First-principles data

| crystal | symmetry | case | functional | result |
|---|---|---|---|---|
| VCuCs2O5 | P2_1/m | - | r2SCANh | formation energy from the elements -1.89 eV per atom |
| MgRhIrS4 | Imma | - | r²SCAN | density 5.72 g/cm³; decomposition energy ΔEd (compound minus competing phases) 37 meV/atom; cohesive energy 4.58 eV per atom |
| Sn9TiO20 | C2/m | - | r²SCAN | density 6.67 g/cm³; decomposition energy ΔEd (compound minus competing phases) 11 meV/atom; cohesive energy 5.03 eV per atom |
| Zr3CrSc3MgN8 | R-3m | - | r²SCAN | G 171 GPa; tensile modulus 410 GPa |
| Ni12B3P | Pm | (100) surface, no spin | PBEsol | surface energy 2.56 J/m^2 |
| Sn2InPtIr2 | Amm2 | - | r²SCAN | magnetic moment 0.00 μ_B/atom |
| Nb4Ti4Ba4KRb3O24 | R3m | - | r²SCAN | density 5.60 g/cm³; decomposition energy ΔEd (compound minus competing phases) 22 meV/atom; cohesive energy 6.15 eV per atom |
| Zn2BeO3 | Imm2 | temperature: 300 | Boltzmann equation in r2SCAN | r²SCAN-calculated mean κph at 300 K 22.9 W/mK; κ_lat along the lowest-conductivity axis (T = 300 K, BTE, r²SCAN) 20.68 W/mK; κph anisotropy ratio (max/min, 300 K, r2SCAN-BTE) 1.19; mean phonon Γ/ω at 300 K (r2SCAN BTE) 1.05 %; fraction of the phonon thermal conductivity carried by interband tunneling at 300 K (r2SCAN BTE) 0.85 % |